amorphous ternary oxide containing gallium and zinc in a mole ratio of 1 to 1, O atom (bonded to 2 Ga and 1 Zn; 2.72 Å from the defect) at an O vacancy holding two H (charge 0; as two H on metals; the missing O was bonded to 2 Ga and 1 Zn; nearest metals Ga at 1.7 Å, Ga at 2.0 Å, Zn at 2.4 Å, Zn at 3.0 Å and Zn at 3.3 Å) by DFT (r2SCAN) (remark: not checked against measurements; a learned potential made the glass; with the core hole its sign may differ) → initial-state oxygen 1s core-electron binding energy minus its mean value in the film without defects -0.81 eV, O 1s binding energy shift without final-state effects, relative to the same atom in the absence of the defect -0.13 eV
amorphous ternary oxide containing indium and zinc in a mole ratio of 5 to 1, O atom (bonded to 4 In; 1.98 Å from the defect) at an O vacancy holding one H (charge -1; as H on metal; the missing O was bonded to 3 In; nearest metals In at 1.7 Å, In at 2.0 Å, In at 2.3 Å, In at 2.9 Å and Zn at 3.4 Å) by DFT (r2SCAN) (remark: not checked against measurements; a learned potential made the glass; the structure isn't a minimum in HSE06; it may ionize in a larger cell; metals trap two of the electrons, and in HSE06 such forms are almost never as stable as charge +1; without the cell's charged background, about 0.2 eV higher per unit of positive charge; with the core hole its sign may differ) → initial-state oxygen 1s core-electron binding energy minus its mean value in the film without defects -0.07 eV, O 1s binding energy shift without final-state effects, relative to the same atom in the absence of the defect -0.13 eV
amorphous ternary oxide containing gallium and zinc in a mole ratio of 5 to 1, O atom (neighbours Ga at 1.84 Å (which has 4 O), Ga at 1.92 Å (4 O), Ga at 1.93 Å (4 O); 2.0 Å from the defect) at an O vacancy holding one H (charge +1; as H on metal; the missing O was bonded to 3 Ga; nearest metals Ga at 1.9 Å, Ga at 2.0 Å, Ga at 2.3 Å, Ga at 3.4 Å and Ga at 3.4 Å) by DFT (r2SCAN) (remark: not checked against measurements; a learned potential made the glass; without the cell's charged background, about 0.2 eV higher per unit of positive charge; with the core hole its sign may differ) → initial-state oxygen 1s core-electron binding energy minus its mean value in the film without defects 0.61 eV, O 1s binding energy shift without final-state effects, relative to the same atom in the absence of the defect 0.84 eV
amorphous ternary oxide containing indium and gallium in a mole ratio of 1 to 5, O atom (neighbours Ga at 1.82 Å (which has 4 O), Ga at 1.83 Å (4 O), Ga at 2.08 Å (3 O); 3.13 Å from the defect) at an O vacancy holding one H (charge -1; as H on metal; the missing O was bonded to 4 Ga; nearest metals Ga at 1.4 Å, Ga at 1.8 Å, Ga at 2.3 Å, Ga at 2.5 Å and Ga at 3.3 Å) by DFT (r2SCAN) (remark: not checked against measurements; a learned potential made the glass; it may ionize in a larger cell; metals trap two of the electrons, and in HSE06 such forms are almost never as stable as charge +1; without the cell's charged background, about 0.2 eV higher per unit of positive charge; with the core hole its sign may differ) → initial-state oxygen 1s core-electron binding energy minus its mean value in the film without defects 0.06 eV, O 1s binding energy shift without final-state effects, relative to the same atom in the absence of the defect -0.73 eV
amorphous ternary oxide containing gallium and zinc in a mole ratio of 1 to 2, O atom (bonded to 3 Ga; 3.35 Å from the defect) at an O vacancy holding two H (charge +2; as one H on metal and a hydroxyl; the missing O was bonded to 1 Ga and 3 Zn; nearest metals Zn at 1.7 Å, Zn at 2.0 Å, Zn at 2.9 Å, Ga at 3.0 Å and Zn at 3.1 Å) by DFT (r2SCAN) (remark: not checked against measurements; a learned potential made the glass; includes a lasting rearrangement of the glass; without the cell's charged background, about 0.2 eV higher per unit of positive charge; with the core hole its sign may differ) → initial-state oxygen 1s core-electron binding energy minus its mean value in the film without defects 1.00 eV, O 1s binding energy shift without final-state effects, relative to the same atom in the absence of the defect 0.09 eV
amorphous In-Ga-Zn-O (In:Ga:Zn = 1:1:4), O atom (bonded to 1 In and 2 Zn; to 2 In and 2 Zn without the defect; 2.81 Å from the defect) at an O vacancy holding two H (charge +2; as one H on metal and a hydroxyl; the missing O was bonded to 2 In and 2 Zn; nearest metals In at 1.9 Å, Zn at 2.1 Å, Zn at 2.2 Å, Ga at 3.1 Å and In at 3.2 Å) by DFT (r2SCAN) (remark: not checked against measurements; a learned potential made the glass; without the cell's charged background, about 0.2 eV higher per unit of positive charge; with the core hole its sign may differ) → initial-state oxygen 1s core-electron binding energy minus its mean value in the film without defects -0.01 eV, O 1s binding energy shift without final-state effects, relative to the same atom in the absence of the defect 0.17 eV
amorphous ternary oxide containing indium and gallium in a mole ratio of 2 to 1, O atom (neighbours In at 2.05 Å (which has 7 O), In at 2.09 Å (5 O), Ga at 2.11 Å (5 O), In at 2.14 Å (5 O); 2.52 Å from the defect) at interstitial H (charge -1; as H on metal; nearest metals Ga at 1.6 Å, In at 2.1 Å, In at 2.6 Å, In at 3.2 Å and In at 3.5 Å) by DFT (r2SCAN) (remark: not checked against measurements; a learned potential made the glass; usually not the lowest form at this charge; without the cell's charged background, about 0.2 eV higher per unit of positive charge; with the core hole its sign may differ) → initial-state oxygen 1s core-electron binding energy minus its mean value in the film without defects -0.16 eV, O 1s binding energy shift without final-state effects, relative to the same atom in the absence of the defect -0.77 eV
amorphous In-Ga-Zn-O (In:Ga:Zn = 3:2:1), O atom (bonded to 3 In; 3.18 Å from the defect) at an O vacancy (charge 0; the missing O was bonded to 2 In, 1 Ga and 1 Zn; nearest metals In at 1.7 Å, Ga at 1.8 Å, Zn at 2.2 Å, In at 2.4 Å and In at 3.4 Å) by DFT (r2SCAN) (remark: not checked against measurements; a learned potential made the glass; with the core hole its sign may differ) → initial-state oxygen 1s core-electron binding energy minus its mean value in the film without defects 0.04 eV, O 1s binding energy shift without final-state effects, relative to the same atom in the absence of the defect 0.07 eV
amorphous In-Ga oxide (In:Ga = 3:1), O atom (bonded to 3 In and 1 Ga; 2.84 Å from the defect) at an O vacancy (charge 0; the missing O was bonded to 3 In and 1 Ga; nearest metals In at 1.7 Å, In at 2.0 Å, Ga at 2.4 Å, In at 2.7 Å and In at 3.6 Å) by DFT (r2SCAN) (remark: not checked against measurements; a learned potential made the glass; with the core hole its sign may differ) → initial-state oxygen 1s core-electron binding energy minus its mean value in the film without defects 0.55 eV, O 1s binding energy shift without final-state effects, relative to the same atom in the absence of the defect 0.20 eV
amorphous In-Ga-Zn-O (In:Ga:Zn = 2:1:2), O atom (neighbours Ga at 1.85 Å (which has 4 O), Ga at 1.85 Å (4 O), In at 2.31 Å (5 O); 2.44 Å from the defect) at an O vacancy (charge 0; the missing O was bonded to 2 In and 2 Ga; nearest metals In at 1.9 Å, Ga at 2.1 Å, Ga at 2.2 Å, In at 2.4 Å and Zn at 2.9 Å) by DFT (r2SCAN) (remark: not checked against measurements; a learned potential made the glass; it may ionize in a larger cell; with the core hole its sign may differ) → initial-state oxygen 1s core-electron binding energy minus its mean value in the film without defects 0.43 eV, O 1s binding energy shift without final-state effects, relative to the same atom in the absence of the defect 0.56 eV
amorphous ternary oxide containing indium and zinc in a mole ratio of 2 to 1, O atom (bonded to 3 In and 1 Zn; 3.25 Å from the defect) at interstitial H (charge +1; as a hydroxyl; nearest metals Zn at 2.4 Å, In at 2.6 Å, In at 2.7 Å, In at 2.7 Å and Zn at 3.0 Å) by DFT (r2SCAN) (remark: not checked against measurements; a learned potential made the glass; includes a lasting rearrangement of the glass; without the cell's charged background, about 0.2 eV higher per unit of positive charge; with the core hole its sign may differ) → initial-state oxygen 1s core-electron binding energy minus its mean value in the film without defects -0.30 eV, O 1s binding energy shift without final-state effects, relative to the same atom in the absence of the defect 0.06 eV
amorphous In-Ga-Zn-O (In:Ga:Zn = 4:1:1), O atom (bonded to 3 In and 1 Zn; 3.91 Å from the defect) at an O vacancy with one H 2.5 Å away (charge -1; as H on metal; the missing O was bonded to 4 In; the metals nearest to the vacant site are In at 1.9 Å, In at 2.0 Å, In at 2.0 Å, In at 2.4 Å and In at 3.7 Å) by DFT (r2SCAN) (remark: not checked against measurements; a learned potential made the glass; the structure isn't a minimum in HSE06; it may ionize in a larger cell; metals trap two of the electrons, and in HSE06 such forms are almost never as stable as charge +1; includes a lasting rearrangement of the glass; without the cell's charged background, about 0.2 eV higher per unit of positive charge; with the core hole its sign may differ) → initial-state oxygen 1s core-electron binding energy minus its mean value in the film without defects -0.41 eV, O 1s binding energy shift without final-state effects, relative to the same atom in the absence of the defect -0.26 eV
amorphous In-Ga-Zn-O (In:Ga:Zn = 10:1:1), O atom (bonded to 3 In; 2.80 Å from the defect) at an O vacancy holding one H (charge -1; as H on metal; the missing O was bonded to 4 In; nearest metals In at 2.0 Å, In at 2.4 Å, Zn at 2.6 Å, In at 2.8 Å and In at 2.8 Å) by DFT (r2SCAN) (remark: not checked against measurements; a learned potential made the glass; it may ionize in a larger cell; metals trap two of the electrons, and in HSE06 such forms are almost never as stable as charge +1; includes a lasting rearrangement of the glass; without the cell's charged background, about 0.2 eV higher per unit of positive charge; with the core hole its sign may differ) → initial-state oxygen 1s core-electron binding energy minus its mean value in the film without defects -0.10 eV, O 1s binding energy shift without final-state effects, relative to the same atom in the absence of the defect 0.03 eV
amorphous In-Ga-Zn oxide (In:Ga:Zn = 1:3:2), O atom (bonded to 3 Ga; 3.02 Å from the defect) at interstitial H (charge -1; as a hydroxyl; nearest metals Zn at 2.7 Å, Ga at 2.7 Å, Ga at 2.9 Å, In at 2.9 Å and Ga at 3.2 Å) by DFT (r2SCAN) (remark: not checked against measurements; a learned potential made the glass; metals trap two of the electrons, and in HSE06 such forms are almost never as stable as charge +1; without the cell's charged background, about 0.2 eV higher per unit of positive charge; with the core hole its sign may differ) → initial-state oxygen 1s core-electron binding energy minus its mean value in the film without defects 0.33 eV, O 1s binding energy shift without final-state effects, relative to the same atom in the absence of the defect -0.41 eV
amorphous In-Ga-Zn-O (In:Ga:Zn = 1:3:6), O atom (bonded to 1 Ga and 2 Zn; 3.99 Å from the defect) at an O vacancy holding two H (charge 0; as two H on metals; the missing O was bonded to 1 Ga and 3 Zn; nearest metals Ga at 1.6 Å, Zn at 2.1 Å, Zn at 2.2 Å, Zn at 2.7 Å and Zn at 3.4 Å) by DFT (r2SCAN) (remark: not checked against measurements; a learned potential made the glass; with the core hole its sign may differ) → initial-state oxygen 1s core-electron binding energy minus its mean value in the film without defects -0.19 eV, O 1s binding energy shift without final-state effects, relative to the same atom in the absence of the defect -0.05 eV
amorphous Ga-Zn oxide (Ga:Zn = 2:1), O atom (bonded to 3 Ga; to 4 Ga without the defect; 3.99 Å from the defect) at an O vacancy holding one H (charge -1; as H on metal; the missing O was bonded to 2 Ga and 1 Zn; nearest metals Ga at 1.7 Å, Zn at 2.0 Å, Ga at 2.5 Å, Zn at 3.0 Å and Ga at 3.1 Å) by DFT (r2SCAN) (remark: not checked against measurements; a learned potential made the glass; metals trap two of the electrons; without the cell's charged background, about 0.2 eV higher per unit of positive charge; with the core hole its sign may differ) → initial-state oxygen 1s core-electron binding energy minus its mean value in the film without defects 0.20 eV, O 1s binding energy shift without final-state effects, relative to the same atom in the absence of the defect 0.55 eV